Relaxed structures from a DFT study of C on Si's site near the interface of Al2O3 on 4H-SiC(0001)

They can include metastable forms and reference structures, such as a clean host or a free molecule. Learned potentials proposed many of the starting structures, and made any amorphous part.

A periodic cell (Al50C76H4O81Si74, charge -2), relaxed in r2SCAN:
285
Lattice="11.0974 0 0 -0.4268 11.0892 0 0.2194 0.2714 24.2736" pbc="T T T"
C 8.157 0.783 0.11
C 10.311 3.064 0.202
C 7.297 3.734 0.19
C 4.263 4.426 0.157
C 6.462 6.643 0.207
C 0.413 8.193 0.198
C 5.561 9.614 0.171
C 0.033 0.076 0.286
C 5.155 1.505 0.302
C 3.406 7.505 0.271
C 8.653 8.899 0.253
C 2.564 10.465 0.269
C 2.197 2.322 0.361
C 1.273 5.219 0.354
C 9.441 5.968 0.414
Si 4.719 6.178 0.749
Si 6.465 0.253 0.788
Si 8.59 2.509 0.77
Si 5.591 3.261 0.822
Si 6.869 8.388 0.777
Si 8.978 10.671 0.846
Si 0.442 1.828 0.871
Si 7.711 5.437 0.882
Si 1.68 7.003 0.851
Si 3.9 9.198 0.891
Si 0.852 9.884 0.872
Si 3.471 1.06 0.968
Si 2.621 4.043 0.983
Si 10.687 4.726 1.029
Si 9.894 7.688 0.98
C 6.456 0.294 2.71
C 8.59 2.518 2.708
C 5.589 3.267 2.731
C 4.72 6.222 2.692
C 6.891 8.433 2.7
C 9.011 10.664 2.745
C 3.458 1.054 2.813
C 0.479 1.799 2.769
C 2.604 4.021 2.833
C 7.719 5.466 2.772
C 1.735 6.962 2.763
C 9.869 7.702 2.835
C 3.874 9.202 2.766
C 0.899 9.921 2.768
C 10.706 4.736 2.866
Si 6.883 2.03 3.346
Si 5.171 7.946 3.347
Si 1.743 0.554 3.412
Si 9.857 1.301 3.387
Si 3.901 2.786 3.422
Si 8.985 4.232 3.421
Si 6.005 4.996 3.374
Si 3.033 5.756 3.405
Si 8.148 7.2 3.394
Si 2.172 8.688 3.405
Si 10.286 9.439 3.415
Si 7.306 10.16 3.362
Si 4.331 10.908 3.4
Si 0.898 3.508 3.453
Si 0.048 6.473 3.455
C 6.88 2.044 5.249
C 1.754 0.559 5.302
C 9.865 1.308 5.289
C 3.896 2.782 5.303
C 0.905 3.512 5.33
C 9.001 4.251 5.309
C 6.012 5.006 5.272
C 3.038 5.747 5.298
C 0.053 6.475 5.334
C 8.154 7.215 5.281
C 5.171 7.956 5.257
C 2.18 8.692 5.298
C 10.292 9.446 5.304
C 7.31 10.169 5.256
C 4.323 10.913 5.282
Si 6.464 0.32 5.881
Si 3.468 1.051 5.923
Si 0.476 1.786 5.947
Si 8.575 2.528 5.929
Si 5.609 3.279 5.907
Si 2.615 4.016 5.935
Si 7.723 5.495 5.916
Si 4.744 6.241 5.919
Si 1.764 6.97 5.949
Si 9.86 7.716 5.928
Si 6.879 8.451 5.901
Si 3.893 9.188 5.917
Si 0.903 9.925 5.941
Si 9.006 10.676 5.926
Si 10.714 4.745 5.95
C 6.465 0.328 7.735
C 3.477 1.055 7.8
C 0.487 1.785 7.832
C 8.574 2.536 7.816
C 5.615 3.288 7.786
C 2.619 4.016 7.814
C 10.719 4.746 7.831
C 7.733 5.512 7.792
C 4.747 6.248 7.807
C 1.772 6.966 7.833
C 9.865 7.724 7.801
C 6.884 8.462 7.774
C 3.896 9.2 7.806
C 0.91 9.92 7.825
C 9.005 10.688 7.813
Si 5.21 1.541 8.402
Si 7.315 3.803 8.449
Si 4.333 4.513 8.432
Si 9.437 6.003 8.446
Si 6.459 6.748 8.438
Si 8.582 8.963 8.443
Si 5.622 9.718 8.408
Si 8.12 0.812 8.473
Si 2.211 2.285 8.451
Si 10.283 3.008 8.459
Si 1.335 5.238 8.468
Si 3.48 7.487 8.475
Si 0.477 8.187 8.454
Si 2.616 10.43 8.47
Si 10.719 11.143 8.471
C 5.319 1.455 10.266
C 10.262 2.973 10.341
C 7.321 3.85 10.344
C 4.342 4.492 10.32
C 9.449 6.019 10.312
C 6.456 6.789 10.312
C 0.486 8.159 10.333
C 8.587 8.979 10.317
C 5.665 9.873 10.265
C 7.942 0.78 10.399
C 2.25 2.284 10.354
C 1.337 5.22 10.37
C 3.495 7.515 10.394
C 2.613 10.447 10.381
C 10.709 11.124 10.364
C 6.387 0.31 10.828
Si 0.508 1.765 10.925
Si 5.653 3.253 10.893
Si 2.638 4.012 10.949
Si 4.785 6.247 10.946
Si 3.581 1.079 10.957
Si 8.501 2.528 10.957
Si 10.675 4.738 10.96
Si 7.758 5.603 11.023
Si 1.773 6.946 10.986
Si 9.851 7.741 10.953
Si 6.87 8.537 10.962
Si 3.995 9.296 10.966
Si 0.918 9.856 10.991
Si 8.934 10.705 10.987
H 0.615 1.741 12.385
H 4.775 6.195 12.433
O 10.545 4.706 12.54
O 4.242 9.622 12.544
O 3.953 1.235 12.593
O 8.405 2.678 12.599
O 5.618 3.282 12.559
O 2.759 4.017 12.624
O 7.877 5.821 12.636
O 1.846 6.84 12.649
O 9.718 7.894 12.598
O 6.901 8.428 12.568
O 0.923 9.493 12.598
O 9.061 10.777 12.617
Al 5.182 11.134 12.779
Al 8.056 7.475 13.535
Al 4.026 2.972 13.582
Al 9.421 3.972 13.691
Al 10.192 9.342 13.724
O 6.855 0.786 13.779
Al 6.821 2.578 13.786
Al 2.53 5.444 13.941
Al 1.8 8.362 13.855
Al 9.775 0.896 14.003
O 10.482 2.546 14.063
O 10.791 10.993 14.259
O 8.664 8.93 14.601
O 7.806 3.759 14.682
O 3.925 4.529 14.687
O 2.537 9.867 14.674
O 5.16 2.346 14.787
O 2.776 7.061 14.788
O 0.271 8.438 14.831
O 2.154 1.744 14.866
Al 1.288 11.115 14.92
O 1.274 4.565 14.979
Al 0.785 2.824 15.073
O 9.799 5.168 15.054
O 7.631 6.833 15.222
O 8.824 0.792 15.405
O 5.051 10.669 15.412
Al 6.811 11.258 15.627
Al 7.996 5.172 15.744
Al 0.139 5.485 16.018
Al 3.751 9.651 16.043
Al 4.843 1.249 16.148
Al 8.099 8.417 16.213
Al 4.482 4.323 16.353
Al 2.853 7.144 16.545
O 10.998 2.408 16.619
Al 0.337 8.55 16.65
O 0.551 10.653 16.596
O 6.264 4.438 16.767
O 0.984 6.841 16.76
O 4.51 7.998 16.787
O 6.469 1.414 16.878
O 7.245 9.928 16.87
O 2.284 8.846 16.974
O 3.29 11.197 17.048
O 4.098 2.732 17.099
O 9.652 8.424 17.18
O 8.951 5.118 17.322
O 3.289 5.497 17.265
Al 0.137 0.902 17.493
Al 6.845 2.961 17.646
O 0.368 4.658 17.659
O 7.266 7.412 17.711
Al 10.043 3.566 17.757
Al 1.837 10.432 17.897
O 8.518 2.681 18.124
Al 5.611 7.787 18.154
Al 8.66 6.526 18.348
O 1.718 1.103 18.41
Al 3.262 2.017 18.444
Al 1.914 5.132 18.389
O 9.599 11.199 18.539
O 0.518 9.086 18.644
Al 7.056 10.32 18.608
O 5.487 9.468 18.893
Al 9.835 9.122 18.977
O 10.604 2.599 19.243
O 2.413 3.505 19.158
O 6.157 3.458 19.342
Al 9.112 1.468 19.385
O 2.621 10.029 19.415
O 4.571 1.163 19.471
O 5.345 6.458 19.491
O 9.8 7.283 19.456
O 7.332 0.811 19.553
O 8.118 9.322 19.604
O 1.688 6.409 19.672
Al 4.26 10.458 19.666
O 8.132 5.527 19.751
Al 1.743 8.401 19.817
Al 6.471 5.115 19.891
Al 1.042 2.769 20.027
Al 5.918 2.026 20.394
O 3.351 8.12 20.591
Al 9.411 6.282 20.912
O 1.504 1.338 21.049
Al 4.412 6.879 21.005
O 10.166 9.704 20.951
O 9.59 1.153 21.197
O 0.711 4.12 21.158
Al 1.499 5.774 21.393
Al 8.476 9.182 21.384
O 4.484 10.315 21.436
Al 11.131 0.263 21.48
O 1.331 9.051 21.521
O 4.426 2.544 21.598
O 3.421 5.463 21.588
O 11.005 6.808 21.736
O 8.262 7.39 21.718
O 7.186 2.329 21.782
O 6.441 5.138 21.756
O 5.698 7.864 21.843
O 9.25 4.666 21.998
Al 2.992 9.324 22.014
O 7.24 10.348 21.98
Al 2.987 1.435 22.09
Al 8.233 0.934 22.362
Al 7.647 3.946 22.485
Al 6.857 6.77 22.547
Al -0.039 8.498 22.514
Al 5.719 9.582 22.475
Al 3.939 4.051 22.587
Al 10.854 4.159 22.688
O 2.726 10.957 23.023
O 0.351 0.348 23.139
O 3.505 8.064 23.125
O 9.344 9.134 23.114
O 2.603 2.803 23.164
O 1.226 5.23 23.199
H 5.348 1.769 23.481
H 9.719 6.281 23.6

A periodic cell (Al50C76H4O81Si74, charge -1, net moment 1 μB), relaxed in r2SCAN:
285
Lattice="11.0974 0 0 -0.4268 11.0892 0 0.2194 0.2714 24.2736" pbc="T T T"
C 8.167 0.806 0.113
C 10.317 3.094 0.224
C 7.303 3.757 0.202
C 4.27 4.449 0.164
C 6.471 6.665 0.215
C 0.427 8.221 0.193
C 5.57 9.636 0.174
C 0.049 0.104 0.281
C 5.163 1.532 0.303
C 3.42 7.527 0.284
C 8.663 8.923 0.265
C 2.578 10.489 0.273
C 2.202 2.349 0.365
C 1.284 5.251 0.377
C 9.451 5.993 0.42
Si 6.472 0.278 0.791
Si 8.596 2.534 0.783
Si 5.597 3.286 0.834
Si 4.728 6.201 0.762
Si 6.878 8.411 0.785
Si 8.992 10.696 0.846
Si 0.449 1.855 0.879
Si 7.72 5.462 0.892
Si 1.692 7.033 0.864
Si 3.911 9.223 0.9
Si 0.863 9.911 0.872
Si 3.48 1.088 0.971
Si 2.629 4.07 0.993
Si 9.907 7.714 0.982
Si 10.697 4.757 1.052
C 6.461 0.323 2.709
C 8.594 2.548 2.714
C 5.593 3.296 2.738
C 4.727 6.25 2.701
C 6.897 8.46 2.704
C 9.021 10.694 2.743
C 3.464 1.085 2.814
C 0.486 1.829 2.772
C 2.611 4.05 2.841
C 7.724 5.495 2.778
C 1.742 6.994 2.771
C 9.877 7.731 2.836
C 3.88 9.23 2.771
C 0.908 9.95 2.766
C 10.711 4.768 2.881
Si 6.886 2.06 3.349
Si 1.75 0.584 3.414
Si 9.863 1.331 3.386
Si 3.906 2.816 3.43
Si 8.989 4.264 3.427
Si 6.011 5.024 3.383
Si 3.038 5.787 3.412
Si 8.155 7.229 3.399
Si 5.176 7.975 3.353
Si 2.178 8.719 3.41
Si 10.296 9.468 3.413
Si 7.313 10.189 3.358
Si 4.335 10.938 3.4
Si 0.904 3.539 3.459
Si 0.054 6.506 3.462
C 6.881 2.077 5.248
C 1.757 0.591 5.301
C 9.867 1.341 5.283
C 3.899 2.814 5.313
C 0.908 3.547 5.332
C 9.002 4.289 5.311
C 6.015 5.037 5.281
C 3.039 5.783 5.302
C 0.055 6.51 5.337
C 8.156 7.247 5.288
C 5.171 7.989 5.263
C 2.182 8.725 5.302
C 10.3 9.476 5.3
C 7.312 10.202 5.25
C 4.322 10.945 5.279
Si 6.461 0.352 5.87
Si 3.47 1.082 5.927
Si 0.477 1.82 5.936
Si 8.576 2.567 5.916
Si 5.613 3.31 5.916
Si 2.619 4.054 5.938
Si 10.716 4.782 5.95
Si 7.722 5.529 5.926
Si 4.745 6.272 5.923
Si 9.863 7.75 5.929
Si 6.879 8.486 5.896
Si 3.892 9.224 5.919
Si 0.909 9.959 5.942
Si 9.012 10.704 5.907
Si 1.761 7.005 5.952
C 6.459 0.364 7.724
C 3.472 1.09 7.808
C 0.484 1.823 7.812
C 8.576 2.58 7.798
C 5.621 3.321 7.802
C 2.621 4.061 7.814
C 10.716 4.787 7.83
C 7.727 5.55 7.812
C 4.746 6.28 7.811
C 1.76 7.005 7.837
C 9.863 7.76 7.807
C 6.878 8.502 7.774
C 3.888 9.238 7.813
C 0.913 9.958 7.831
C 9.014 10.712 7.789
Si 11.149 0.096 8.45
Si 8.139 0.849 8.402
Si 5.198 1.58 8.411
Si 2.203 2.332 8.44
Si 10.287 3.046 8.438
Si 4.337 4.543 8.445
Si 6.448 6.794 8.441
Si 8.577 8.994 8.428
Si 5.61 9.754 8.394
Si 7.32 3.834 8.466
Si 1.331 5.275 8.473
Si 9.435 6.041 8.452
Si 3.47 7.514 8.464
Si 0.472 8.233 8.464
Si 2.611 10.472 8.491
C 7.955 0.805 10.3
C 5.346 1.461 10.3
C 2.24 2.335 10.313
C 10.264 3.007 10.313
C 4.361 4.511 10.336
C 9.437 6.061 10.324
C 6.434 6.861 10.328
C 8.57 9.006 10.316
C 5.656 9.958 10.287
C 10.698 11.174 10.339
C 7.343 3.878 10.388
C 1.322 5.261 10.379
C 3.478 7.543 10.36
C 0.466 8.218 10.355
C 2.6 10.489 10.428
C 6.457 0.381 10.521
Si 0.515 1.815 10.896
Si 8.531 2.524 10.93
Si 5.679 3.258 10.942
Si 4.76 6.282 10.947
Si 6.852 8.613 10.933
Si 8.938 10.734 10.93
Si 3.558 1.138 11.023
Si 2.64 4.052 10.955
Si 10.655 4.763 10.956
Si 7.738 5.663 11.025
Si 1.755 6.993 10.975
Si 9.837 7.775 10.966
Si 3.956 9.313 10.967
Si 0.886 9.922 11.014
H 0.575 1.784 12.366
H 4.752 6.257 12.435
O 10.451 4.696 12.533
O 3.551 1.493 12.593
O 8.545 2.436 12.592
O 5.694 3.242 12.592
O 2.794 4.122 12.622
O 7.771 5.992 12.617
O 1.791 6.921 12.63
O 9.648 7.948 12.617
O 6.801 8.673 12.629
O 4.176 9.31 12.575
O 9.069 10.756 12.565
O 0.816 9.628 12.651
O 6.535 0.556 13.003
Al 5.625 10.047 13.279
Al 4.134 2.919 13.525
Al 8.031 7.525 13.563
Al 6.911 2.158 13.734
Al 9.43 3.92 13.729
Al 10.137 9.4 13.729
Al 9.634 0.988 13.833
Al 1.784 8.334 13.825
Al 2.567 5.347 13.979
O 10.479 2.534 14.151
O 10.567 11.042 14.423
O 7.784 3.727 14.553
O 8.583 8.984 14.631
O 2.561 9.817 14.613
O 5.216 2.095 14.73
O 3.955 4.397 14.736
O 2.789 6.982 14.773
O 0.262 8.479 14.826
O 8.186 1.045 14.867
Al 1.197 11.006 14.856
O 2.11 1.599 15.046
O 1.293 4.481 15.014
O 9.8 5.133 15.074
O 5.429 10.073 15.108
Al 0.794 2.729 15.152
O 7.661 6.815 15.235
Al 7.979 5.096 15.682
Al 3.852 9.495 15.886
Al 6.751 11.14 15.851
Al 0.151 5.433 16.007
Al 4.69 1.396 16.205
Al 8.137 8.371 16.255
Al 4.464 4.344 16.413
Al 2.859 7.086 16.533
O 0.608 10.551 16.597
O 10.967 2.307 16.68
O 0.997 6.791 16.746
Al 0.371 8.527 16.663
O 6.244 4.339 16.756
O 4.552 7.889 16.773
O 3.524 11.014 16.839
O 6.341 1.288 16.926
O 2.34 8.78 16.902
O 7.43 9.99 16.995
O 4.04 2.752 17.173
O 9.688 8.389 17.177
O 8.871 5.014 17.32
O 3.271 5.465 17.296
Al 0.274 0.824 17.529
Al 6.836 2.88 17.654
O 0.326 4.623 17.653
O 7.287 7.405 17.722
Al 10.013 3.505 17.753
Al 2.018 10.394 17.756
O 8.512 2.54 18.059
Al 5.617 7.726 18.173
O 1.899 1.032 18.3
Al 1.849 5.161 18.396
Al 8.643 6.432 18.351
Al 3.257 2.11 18.605
O 0.559 8.995 18.631
O 9.714 11.184 18.588
Al 7.101 10.26 18.732
O 5.529 9.419 18.894
Al 9.892 9.029 18.991
O 2.341 3.535 19.219
O 10.568 2.634 19.295
O 6.165 3.413 19.343
O 2.703 9.973 19.303
Al 9.152 1.42 19.396
O 9.809 7.197 19.43
O 4.587 1.15 19.47
O 5.349 6.418 19.499
O 7.355 0.767 19.587
O 8.19 9.27 19.65
O 1.694 6.417 19.683
Al 4.306 10.433 19.662
O 8.122 5.48 19.773
Al 1.788 8.406 19.806
Al 6.465 5.071 19.92
Al 0.967 2.853 20.128
Al 5.925 2.006 20.434
O 3.377 8.117 20.606
Al 9.421 6.266 20.926
O 1.509 1.362 21.011
Al 4.429 6.872 21.026
O 10.21 9.662 20.983
O 9.606 1.115 21.204
O 0.671 4.191 21.208
Al 1.507 5.818 21.424
Al 8.511 9.167 21.435
O 4.511 10.313 21.427
Al 11.156 0.243 21.476
O 1.375 9.098 21.502
O 4.419 2.547 21.589
O 3.422 5.468 21.597
O 11.018 6.843 21.737
O 8.283 7.376 21.735
O 7.199 2.325 21.79
O 6.429 5.124 21.773
O 5.721 7.86 21.839
O 9.242 4.684 22.023
Al 3.024 9.332 22.031
O 7.257 10.339 21.984
Al 2.97 1.448 22.108
Al 8.25 0.927 22.376
Al 7.649 3.945 22.509
Al -0.009 8.533 22.502
Al 5.738 9.577 22.487
Al 3.947 4.064 22.602
Al 6.87 6.765 22.561
Al 10.84 4.226 22.745
O 2.759 10.973 23.021
O 0.406 0.39 23.129
O 3.53 8.071 23.133
O 9.358 9.16 23.129
O 2.601 2.83 23.162
O 1.231 5.276 23.224
H 5.355 1.796 23.483
H 9.726 6.316 23.607

A periodic cell (Al50C76H4O81Si74), relaxed in r2SCAN:
285
Lattice="11.0974 0 0 -0.4268 11.0892 0 0.2194 0.2714 24.2736" pbc="T T T"
C 8.168 0.806 0.12
C 10.319 3.093 0.228
C 7.304 3.757 0.21
C 4.271 4.448 0.172
C 6.472 6.665 0.222
C 0.43 8.221 0.2
C 5.573 9.637 0.18
C 0.051 0.104 0.287
C 5.164 1.53 0.312
C 3.42 7.525 0.287
C 8.666 8.925 0.264
C 2.58 10.488 0.286
C 2.204 2.348 0.374
C 1.285 5.25 0.385
C 9.451 5.992 0.428
Si 6.474 0.277 0.8
Si 8.597 2.533 0.79
Si 5.597 3.283 0.841
Si 4.729 6.2 0.768
Si 6.88 8.411 0.79
Si 0.45 1.853 0.886
Si 7.721 5.461 0.901
Si 1.693 7.031 0.871
Si 3.913 9.22 0.906
Si 0.864 9.91 0.882
Si 8.993 10.695 0.851
Si 3.482 1.086 0.982
Si 2.629 4.068 1.002
Si 9.907 7.713 0.986
Si 10.697 4.755 1.058
C 6.46 0.316 2.721
C 8.593 2.541 2.724
C 5.593 3.288 2.748
C 4.726 6.243 2.709
C 6.897 8.456 2.712
C 3.464 1.078 2.826
C 0.485 1.822 2.782
C 2.611 4.043 2.85
C 7.723 5.489 2.789
C 1.74 6.988 2.78
C 9.874 7.726 2.843
C 3.881 9.223 2.779
C 0.906 9.945 2.778
C 9.019 10.688 2.751
C 10.709 4.761 2.888
Si 1.75 0.578 3.424
Si 9.861 1.323 3.394
Si 6.885 2.051 3.36
Si 3.906 2.808 3.44
Si 8.987 4.255 3.435
Si 6.009 5.015 3.39
Si 3.037 5.78 3.417
Si 8.152 7.223 3.405
Si 5.176 7.968 3.36
Si 2.177 8.712 3.417
Si 10.293 9.462 3.421
Si 7.311 10.182 3.369
Si 4.334 10.93 3.411
Si 0.903 3.531 3.465
Si 0.052 6.499 3.466
C 1.757 0.581 5.316
C 9.864 1.329 5.295
C 6.878 2.062 5.266
C 3.896 2.801 5.325
C 0.905 3.536 5.341
C 8.998 4.274 5.323
C 6.012 5.02 5.293
C 3.035 5.77 5.31
C 0.049 6.498 5.343
C 8.151 7.237 5.3
C 5.168 7.976 5.274
C 2.18 8.714 5.313
C 10.295 9.466 5.313
C 7.308 10.19 5.267
C 4.32 10.932 5.296
Si 6.457 0.337 5.888
Si 3.469 1.071 5.942
Si 0.474 1.809 5.943
Si 8.574 2.55 5.929
Si 5.608 3.292 5.929
Si 2.615 4.041 5.943
Si 7.719 5.515 5.929
Si 4.742 6.256 5.926
Si 9.859 7.738 5.933
Si 6.872 8.473 5.908
Si 3.89 9.21 5.929
Si 0.906 9.947 5.948
Si 9.007 10.694 5.921
Si 10.712 4.768 5.954
Si 1.756 6.992 5.954
C 6.451 0.342 7.753
C 3.474 1.075 7.833
C 0.48 1.809 7.823
C 8.569 2.556 7.82
C 5.614 3.294 7.823
C 2.616 4.042 7.823
C 10.711 4.77 7.838
C 7.724 5.532 7.816
C 4.742 6.258 7.816
C 1.753 6.987 7.838
C 9.858 7.744 7.813
C 6.867 8.486 7.796
C 3.886 9.218 7.831
C 0.907 9.943 7.839
C 9.002 10.701 7.811
Si 8.119 0.827 8.435
Si 5.202 1.55 8.447
Si 2.196 2.314 8.449
Si 10.281 3.031 8.445
Si 4.33 4.522 8.448
Si 6.443 6.769 8.443
Si 8.573 8.975 8.431
Si 5.601 9.74 8.424
Si 7.314 3.818 8.466
Si 1.326 5.258 8.472
Si 9.432 6.024 8.453
Si 3.461 7.488 8.459
Si 0.467 8.216 8.467
Si 2.604 10.453 8.499
Si 10.718 11.171 8.453
C 7.958 0.788 10.338
C 5.33 1.447 10.343
C 2.226 2.316 10.329
C 10.257 2.996 10.327
C 4.352 4.491 10.344
C 9.437 6.042 10.329
C 6.432 6.821 10.335
C 8.568 8.982 10.32
C 5.635 9.902 10.32
C 10.695 11.158 10.342
C 7.335 3.864 10.384
C 1.319 5.241 10.38
C 3.463 7.5 10.35
C 0.462 8.201 10.362
C 2.591 10.464 10.439
C 6.439 0.337 10.842
Si 0.502 1.797 10.904
Si 8.522 2.521 10.92
Si 5.672 3.251 10.932
Si 4.751 6.256 10.949
Si 6.856 8.56 10.916
Si 8.941 10.712 10.918
Si 3.539 1.117 11.028
Si 2.632 4.033 10.958
Si 10.662 4.752 10.953
Si 7.744 5.636 11.028
Si 1.745 6.969 10.977
Si 9.838 7.755 10.97
Si 3.918 9.251 10.955
Si 0.874 9.908 11.014
O 6.432 0.297 12.274
H 0.544 1.762 12.379
H 4.741 6.235 12.438
O 10.499 4.701 12.538
O 3.558 1.464 12.602
O 8.488 2.463 12.59
O 5.704 3.243 12.597
O 2.798 4.103 12.63
O 7.804 5.942 12.631
O 1.782 6.908 12.634
O 9.647 7.936 12.623
O 6.797 8.596 12.622
O 4.109 9.173 12.574
O 9.046 10.75 12.554
O 0.788 9.639 12.656
Al 5.592 9.897 13.165
Al 4.106 2.902 13.517
Al 8.051 7.499 13.566
Al 9.46 4.01 13.746
Al 10.13 9.409 13.727
Al 9.598 1.014 13.771
Al 6.944 2.411 13.778
Al 1.787 8.341 13.813
Al 2.572 5.347 13.975
O 10.411 2.557 14.177
O 10.516 11.073 14.425
O 7.969 1.006 14.594
O 5.28 2.022 14.64
O 7.811 3.797 14.586
O 8.574 8.993 14.618
O 2.553 9.844 14.579
O 3.967 4.365 14.742
O 2.805 6.985 14.765
O 0.267 8.508 14.828
Al 1.168 11.018 14.828
O 2.092 1.617 14.992
O 1.289 4.49 15.005
O 5.429 10.148 14.954
Al 0.773 2.74 15.139
O 9.813 5.199 15.085
O 7.653 6.834 15.238
Al 7.994 5.151 15.737
Al 3.852 9.525 15.828
Al 6.721 11.156 15.803
Al 0.176 5.462 16.017
Al 4.723 1.43 16.174
Al 8.144 8.393 16.251
Al 4.476 4.386 16.426
Al 2.876 7.121 16.522
O 0.623 10.582 16.581
O 10.975 2.327 16.678
O 1.019 6.821 16.746
O 4.582 7.94 16.732
Al 0.378 8.554 16.669
O 6.264 4.358 16.75
O 3.566 11.04 16.785
O 6.379 1.331 16.879
O 2.36 8.815 16.869
O 7.412 10.027 16.95
O 4.069 2.771 17.145
O 9.69 8.415 17.174
O 8.897 5.052 17.338
O 3.294 5.503 17.296
Al 0.296 0.849 17.534
Al 6.851 2.905 17.68
O 0.353 4.646 17.653
O 7.292 7.433 17.714
Al 2.053 10.426 17.723
Al 10.041 3.531 17.768
O 8.534 2.571 18.053
Al 5.621 7.758 18.166
O 1.936 1.057 18.272
Al 1.871 5.187 18.408
Al 8.652 6.475 18.368
Al 3.287 2.135 18.596
O 0.571 9.011 18.614
O 9.725 11.203 18.574
Al 7.111 10.289 18.713
O 5.539 9.449 18.88
Al 9.908 9.06 19.003
O 2.365 3.553 19.211
O 10.598 2.642 19.288
O 6.169 3.441 19.345
O 2.722 9.991 19.271
Al 9.169 1.437 19.397
O 9.822 7.227 19.442
O 4.612 1.169 19.45
O 5.352 6.448 19.494
O 7.373 0.797 19.557
O 8.193 9.294 19.633
O 1.707 6.44 19.689
Al 4.316 10.448 19.669
O 8.126 5.51 19.774
Al 1.797 8.436 19.804
Al 6.469 5.104 19.931
Al 0.992 2.869 20.134
Al 5.924 2.033 20.447
O 3.386 8.149 20.604
Al 9.43 6.286 20.938
O 1.521 1.371 21.008
Al 4.428 6.896 21.034
O 10.212 9.682 20.968
O 9.615 1.133 21.203
O 0.681 4.206 21.206
Al 1.513 5.834 21.434
Al 8.514 9.185 21.428
O 4.513 10.336 21.432
Al 11.164 0.257 21.481
O 1.377 9.125 21.497
O 4.419 2.557 21.586
O 3.428 5.483 21.6
O 11.029 6.859 21.743
O 8.284 7.396 21.734
O 7.205 2.339 21.788
O 6.435 5.141 21.776
O 5.725 7.88 21.845
O 9.249 4.698 22.023
Al 3.026 9.345 22.045
O 7.261 10.359 21.974
Al 2.974 1.452 22.12
Al 8.259 0.942 22.382
Al 7.655 3.959 22.516
Al 0 8.546 22.511
Al 5.745 9.598 22.491
Al 3.945 4.075 22.61
Al 6.873 6.783 22.569
Al 10.846 4.229 22.749
O 2.762 10.977 23.033
O 0.413 0.394 23.134
O 3.522 8.066 23.133
O 9.365 9.174 23.125
O 2.605 2.833 23.169
O 1.236 5.278 23.23
H 5.356 1.793 23.492
H 9.724 6.313 23.614
